According to DFT-HSE06, a peroxide O-O bond arising from self-trapping of holes (net charge +2) in low-density InGaZnO4 glass (ρ = 4.75 g·cm⁻³) (on atoms up to a few Å from a valence-band-edge O atom initially bound to Zn at 1.87 Å and to In at 2.08 and 2.10 Å) (remark: a learned potential made the glass; not checked against measurements, and a related check on crystals missed; one site in one model) has a transition level below conduction band (+2/0) of 1.86 eV and a transition level above valence band (+2/0) of 0.83 eV.